Si-Si scission by HF2⁻(aq) (Si model cluster: SiH2(OH)-Si(OH)3), 3 additional explicit water molecules, 1 M etchant, associative pathway, not the lowest path found by r2SCAN-D4/SMD//B3LYP-D4 (remark: this method missed its lab check) => ΔG‡ at 25 °C (maximum rise in G from the reactants or any prior minimum) 90.0 kJ mol⁻¹
nitrogen diffusion from below toward the Rh(111) surface, surface coverage of 10.6 N atoms per nm², 6 per supercell, most weakly adsorbed atom going from its most favorable site no deeper than 2.15 Å to its most favorable surface site, the rest left on the surface by RPBE + harmonic transition-state theory on rescaled rev-vdW-DF2 geometries and vibrations (remark: not checked against measurements; the saddle leads to a state with a displaced host atom) => log₁₀ k (T = 200 °C, k in s⁻¹) 1.4, log₁₀ k (T = 300 °C, k in s⁻¹) 3.4, log₁₀ k (T = 400 °C, k in s⁻¹) 4.9